Calculated properties

1. shorted FeCAP made of (111)-oriented Pca21 Hf0.5Zr0.5O2 and Ru(0001) electrodes, 6 cation planes thick, ordered alloy, hcp Ru strained to fit the film, abrupt single-domain model, polarization counted from cubic fluorite, with 1/2 O added for each outermost cation at its top interface, polarized toward the top interface, planes counted from the interface that the polarization points away from: r²SCAN+rVV10 (remark: not checked against measurements) out-of-plane polar cation-anion offset in cation plane 1 0.18 Å, out-of-plane polar cation-anion offset in cation plane 2 0.20 Å, out-of-plane polar cation-anion offset in cation plane 3 0.20 Å, out-of-plane polar cation-anion offset in cation plane 4 0.20 Å, out-of-plane polar cation-anion offset in cation plane 5 0.20 Å, out-of-plane polar cation-anion offset in cation plane 6 0.20 Å
2. low-density a-InGaZnO4 (ρ = 5.24 g/cm³), O atom (bonded to 3 In and 1 Zn; 3.95 Å from the defect) at interstitial H (charge -1; as H on metal; nearest metals Ga at 1.6 Å, Ga at 2.5 Å, In at 2.7 Å, Ga at 3.2 Å and Ga at 3.8 Å): r2SCAN (remark: such values missed their lab check; a learned potential made the glass; usually not the lowest form at this charge) quadrupole coupling C_Q of ¹⁷O -2.59 MHz, field-gradient asymmetry η 0.77
3. the reaction CHCHCCHCHC* + O* → CCHCHCCHC* + OH* on Ru(10-11): rev-vdW-DF2 (remark: this method missed its lab check) activation barrier from the separately adsorbed reactants 1.51 eV
4. tetragonal (P42/nmc) ZrO2 with Y on 3.12% of the cation sites and Nb on 3.12% of the cation sites, stress-free, one quasi-random Zr30YNbO64 cell: r²SCAN+rVV10 (remark: not checked against measurements) Hill bulk modulus 192 GPa, Hill shear modulus 72 GPa